Within PBEsol, In_{Mg} (10-fold site) in intermetallic SrMg₅Zn₂ (Immm, No. 71) (1 of 15 replaced) is found to have a substitution energy E_sub of -0.43 eV.

Within PBEsol, the (11-20) surface of BaRhBiO6 (P312) (5.4 Å film) is found to have an average distance from each atom to its closest neighbor of 1.953 Å, a slab thickness between the outermost nuclei of 5.088 Å and a shortest interatomic contact of 1.753 Å.